Calculated properties

When In3Zr4 (P6/mmm, #191) is calculated with HSE03, the density of states within about 0.2 eV of the Fermi level is 0.358 states/eV per atom, the shear modulus (Hill average) is 76.35 GPa, the Young's modulus (Hill average) is 183.9 GPa, the elastic constant C11 is 212.4 GPa, the elastic constant C12 is 50.60 GPa and the elastic constant C13 is 52.15 GPa.